DFT results

* Zn-doped AlSb (10^18.7 cm⁻³) grown at 520 °C with an anion share of 0.5: r²SCAN log10 of the free hole concentration p in cm⁻³ 18.70, solute supersaturation Δμ -0.438 eV